## Nb₃Al₂C (P4₁32, #213)
r2SCAN results
ΔE_f: -0.58 eV atom⁻¹

## ordered In₀.₂Al₀.₈P₀.₂As₀.₈ (Imm2, #44), Si_Al (site 2 of 4), site fraction 1/20
r2SCAN results
remark: doubtful
substitution energy: 2.11 eV